{"formula": "PtAuAgZn", "sg": "P4mm", "case": "Mn substituting for Pt, 1 in 8", "xc": "PBEsol+DMFT", "largest lasting moment of a d shell in the paramagnet [μB]": 3.762, "largest instantaneous moment of a d shell [μB]": 3.857}
{"formula": "ordered Ca2Ir2GaSi0.5Ge0.5", "sg": "I4mm", "xc": "DFT-HSE06", "energy of formation [eV per atom]": -0.76}
{"formula": "ZrMn6Sn6", "sg": "P6/mmm", "case": "Cd_Sn (site 2 of 3), 1 of 18 replaced", "xc": "PBEsol+DMFT", "largest lasting moment of a d shell in the paramagnet [μB]": 2.419, "largest instantaneous moment of a d shell [μB]": 2.915}
{"formula": "NbCoP", "sg": "P-62m", "case": "(10-10) surface, 5.2 Å film", "xc": "DFT-r2SCAN", "density of states within about 0.2 eV of the Fermi level [states/eV per atom]": 1.243}
{"formula": "Ta6Nb2CN3", "sg": "P2/m", "case": "neutral Ta vacancy (site 1 of 3), 24-atom cell", "xc": "DFT-PBEsol", "density of states within about 0.4 eV of the Fermi level [states/eV per atom]": 0.409}
{"formula": "(001)-oriented Ca3FeN3 surface", "sg": "Cmcm", "case": "12.4 Å slab", "xc": "MS1", "ionization potential [eV]": 2.98}
{"formula": "Zr3Au3Cu2", "sg": "P-62m", "case": "Sc substituting for Zr, 1 in 9", "xc": "rev-vdW-DF2", "density of states within about 0.4 eV of the Fermi level [states/eV per atom]": 0.874}
{"formula": "(110)-oriented Ag9Cu surface", "sg": "P4/m", "case": "13.5 Å slab", "xc": "SCAN+rVV10", "remark": "doubtful: it includes the strain energy of another functional's geometry", "surface energy [J/m²]": 1.40}
{"formula": "ZrRh5P", "sg": "P4/mmm", "case": "v_Rh^0 (12-fold site), 28-atom host supercell", "xc": "DFT-HSE06", "density of states within about 0.4 eV of the Fermi level [states/eV per atom]": 0.499}
{"formula": "SrCa2Cu2", "sg": "P4/mbm", "case": "K_Sr, 1 of 6 replaced", "xc": "DFT-r2SCAN", "density of states within about 0.4 eV of the Fermi level [states/eV per atom]": 0.669}
{"formula": "Rb2PbO3", "sg": "Pnma", "case": "(110) surface, 7.9 Å film", "xc": "DFT-r2SCAN", "surface energy [J/m²]": 0.42}
{"formula": "(100)-oriented TiPt8 surface", "sg": "I4/mmm", "case": "8.3 Å slab", "xc": "DFT-r2SCAN", "work function [eV]": 5.32}
{"formula": "In4PAsSb2", "sg": "Amm2", "xc": "DFT-HSE06", "calculated band gap [eV]": 0.28}
{"formula": "FePd6In", "sg": "P4/mmm", "case": "Zn_In, 1 of 4 replaced", "xc": "DFT-PBEsol", "substitution energy [eV]": 0.51}
{"formula": "La4CuO7", "sg": "C2/m", "case": "Ba_La (8-fold site), 1 of 12 replaced", "xc": "vdW-DF-C09", "remark": "doubtful: it includes the strain energy of another functional's geometry", "substitution energy [eV]": 3.32}
{"formula": "WSeTe", "sg": "Pmmn", "case": "neutral Te vacancy, 24-atom cell, from the pure elements", "xc": "MACE-MPA-0 (machine-learned potential)", "remark": "doubtful: it includes the strain energy of another functional's geometry", "defect formation energy [eV]": 1.95}
{"formula": "In2CuAu3Sn3", "sg": "P3m1", "xc": "DFT-HSE06", "density of states within about 0.4 eV of the Fermi level [states/eV per atom]": 0.298}
{"formula": "K2RuCl4Br2", "sg": "I4/mmm", "case": "(101) surface, 11.4 Å film", "xc": "r²SCAN+D3(BJ)-ATM", "surface energy [J/m²]": 0.12}
{"formula": "D019 MoCo3", "sg": "P63/mmc", "case": "Nb substituting for Mo, 1 in 6", "xc": "SevenNet-0 (machine-learned potential)", "substitution energy [eV]": 0.00}
{"formula": "A15 V3As", "sg": "Pm-3n", "xc": "SevenNet-0 (machine-learned potential)", "volume [Å³ per atom]": 13.4}
{"formula": "(001)-oriented PdAgF4 surface", "sg": "P21/c", "case": "11.2 Å slab", "xc": "HLE17", "electron affinity [eV]": 8.75}
{"formula": "Ni3AgSn2Sb", "sg": "Cm", "xc": "DFT-PBEsol", "remark": "without LO-TO splitting", "top optical phonon [cm⁻¹]": 257}
{"formula": "(10-11)-oriented Cr2Pd2C surface", "sg": "R-3m", "case": "7.2 Å slab", "xc": "DFT-r2SCAN", "remark": "doubtful", "calculated band gap [eV]": 0.00}
{"formula": "cubic CaSiO3 perovskite", "case": "Co_Ca, 1 of 7 replaced", "xc": "DFT-r2SCAN", "lattice constant a [Å]": 3.561}